Simulation summary

- InYSe2 [C2/c, #15]: DFT-r2SCAN average distance from the Y site to its 2 nearest neighbors 3.026 Å